Simulation summary

With r²SCAN, we obtain for vanadium incorporated on the Co sublattice in cubic Laves phase Co2Nb (on 1 of 16 sublattice sites) an index of refraction at 589 nm of 3.109 and an index of refraction at 193 nm of 1.023.

With GGA-PBEsol, we obtain for RuCrV6 (No. 123) (remark: doubtful: two programs disagree under PBEsol) an index of refraction at 589 nm of 3.810, an Im(ñ) at 589 nm of 4.307, an index of refraction at 193 nm of 0.854 and an Im(ñ) at 193 nm of 2.419.

With revPBE0, we obtain for ordered Rb0.5Cs0.5Au2As (No. 22) (remark: doubtful) an index of refraction at 589 nm of 3.445.

With GGA-PBEsol, we obtain for ordered Zr0.5Ti0.5NH (No. 99) (remark: doubtful: two programs disagree under PBEsol) an index of refraction at 589 nm of 4.077.

Calculations on Ga2AgInS4 (No. 87) with GGA-PBEsol (remark: doubtful) yield an index of refraction at 589 nm of 3.342, an Im(ñ) at 589 nm of 0.673 and an Im(ñ) at 193 nm of 1.845.

With optB86b-vdW, we obtain for MoSiGe (No. 153) (remark: doubtful) an index of refraction at 589 nm of 5.053 and an Im(ñ) at 589 nm of 2.642.

With GGA-PBEsol, we obtain for Pb2Sn2Ir (No. 30) (remark: doubtful) an index of refraction at 589 nm of 3.413 and an Im(ñ) at 589 nm of 4.171.

With GGA-PBEsol, we obtain for AgAsSe (Pnma) (remark: doubtful) an index of refraction at 589 nm of 3.539.

With r2SCAN+rVV10, we obtain for Sn3TaS6Se2 (No. 6) an index of refraction at 589 nm of 2.702, an Im(ñ) at 589 nm of 0.595, an index of refraction at 193 nm of 2.370 and an Im(ñ) at 193 nm of 2.230.

With TPSS, we obtain for SnAu5 (No. 12) (remark: doubtful) an index of refraction at 589 nm of 1.534.

With GGA-PBEsol, we obtain for ScInMnMoO6 (R3) an index of refraction at 589 nm of 2.415, an index of refraction at 193 nm of 2.115 and an Im(ñ) at 193 nm of 1.358.